Computed values

1. CsZrBS4 [P21/m, No. 11]: r²SCAN shifted to the HSE06 gap long-wavelength refractive index 2.40, electronic contribution to the dielectric constant 5.75, refractive index at 589 nm 2.62, Δn (long-wavelength limit) 0.172, refractive-index anisotropy at 589 nm 0.283, threshold energy for direct absorption of 1 per micrometer 2.28 eV
2. CaPdZn11 [C2/m]: r2SCAN unsigned quadrupole coupling constant (QCC) of Pd 13.5 MHz, highest-frequency Pd NQR line 3.57 MHz
3. Cu2In3Ga9 [Immm, No. 71]: r2SCAN average net Bader charge per Cu atom -0.20 e, average net Bader charge per In atom 0.33 e, average net Bader charge per Ga atom -0.06 e
4. Ca3Ga3NbSi2O14 [P321]: r²SCAN shifted to the HSE06 gap refractive index at 589 nm (E ⊥ c) 1.81, refractive index nc at 589 nm 1.87
5. NaFe4Mo5O20 [P-1, No. 2]: r²SCAN+U shortest Mo–O bond length 1.72 Å, shortest Fe–O bond length 1.95 Å, shortest Na–O bond length 2.24 Å
6. Tl3Sr2PaSe6 [C2/m, No. 12]: r²SCAN+rVV10 average net Bader charge per Tl atom 0.56 e, average net Bader charge per Sr atom 1.50 e, average net Bader charge per Pa atom 2.15 e, average net Bader charge per Se atom -1.14 e
7. Ti2Zn2Ga [Cmmm, No. 65]: r2SCAN Ga 4p electron count per atom (filled states) 2.5, mean energy of the filled gallium 4p states measured from the Fermi level -3.29 eV
8. Sr3Mn2O6 [R-3c, No. 167]: r²SCAN+U shifted to the HSE06 gap refractive index at 589 nm (E ⊥ c) 2.09, refractive index nc at 589 nm 2.23